| compound | space group | system | method | remark | result |
|---|---|---|---|---|---|
| alpha-AgF2 | Pbca | - | PBE+D3 | - | density of states within about 0.4 eV of the Fermi energy 0.595 states/eV per atom |
| SnSi₄C | P3m1 | neutral antisite Sn on the Si sublattice (next to 1 Si and 3 Sn), under -1.6% of biaxial strain in the (0001) plane (on the ordered crystal's own axes), 24-atom cell | GGA-PBEsol | - | density of states within about 0.4 eV of the Fermi energy 0.271 states/eV per atom |
| AlCu intermetallic | P6₃/mmc | Au-on-Cu substitution, 5.56% Au | GGA-PBEsol | - | density of states within about 0.4 eV of the Fermi energy 0.237 states/eV per atom |
| HfTi3N2 | Amm2 | Sn substituting for Ti (site 2 of 2), 8.33% Sn | r²SCAN | - | density of states within about 0.4 eV of the Fermi energy 0.482 states/eV per atom |
| MoTaTe₄ (molybdenum tantalum telluride) | P-6m2 | - | GGA-PBEsol | - | density of states within about 0.4 eV of the Fermi energy 0.438 states/eV per atom |
| Ti₂SSe₂Te | P3m1 | - | rev-vdW-DF2 | - | density of states within about 0.4 eV of the Fermi energy 0.622 states/eV per atom |
| Pt₃PdSi₄ (platinum palladium silicide) | Pm | As-on-Si substitution (site 1 of 4), 12.5% As | WC | - | density of states within about 0.4 eV of the Fermi energy 0.304 states/eV per atom |
| Ni | - | In on a lattice site, 6.25% In | LDA | - | density of states within about 0.4 eV of the Fermi energy 1.455 states/eV per atom; spin polarization around the Fermi energy -56.32 %; maximum site-projected spin moment 0.544 μ_B |
| VTaNbC₃ (vanadium tantalum niobium carbide) | P3m1 | - | WC | - | density of states within about 0.4 eV of the Fermi energy 0.435 states/eV per atom |
| YSc₅N₆ (yttrium scandium nitride) | P-3m1 | - | LAK | - | density of states within about 0.4 eV of the Fermi energy 0.008 states/eV per atom |
| HfSeTe | P-6m2 | under -0.5% of biaxial strain in the (0001) plane | rev-vdW-DF2 | - | density of states within about 0.4 eV of the Fermi energy 0.454 states/eV per atom |
| CdGeBi₂ | P-4m2 | Sn-on-Bi substitution, 25% Sn | SCAN | - | density of states within about 0.4 eV of the Fermi energy 0.408 states/eV per atom |
| Hf₃Cu₄Ge₂ (hafnium copper germanide) | P-62m | - | optB88-vdW | - | density of states within about 0.4 eV of the Fermi energy 0.318 states/eV per atom |
| AgPTe₃ | C2/m | - | PBE+D3 | doubtful: it relaxed to a cell whose proportions differ from the given one's by over 8% | density of states within about 0.4 eV of the Fermi energy 0.274 states/eV per atom; maximum zone-centre vibrational frequency of the computational cell 313.9 1/cm |
| Hf₃Ge₂ (hafnium germanide) | P4/mbm | neutral B in an interstitial position, 30-atom cell | r²SCAN | - | density of states within about 0.4 eV of the Fermi energy 0.508 states/eV per atom |
| TiW2NbSi4 | Pmm2 | neutral Ti-on-W antisite (next to 4 Nb, 6 Si and 2 W), 32-atom cell | GGA-PBEsol | - | density of states within about 0.4 eV of the Fermi energy 0.452 states/eV per atom |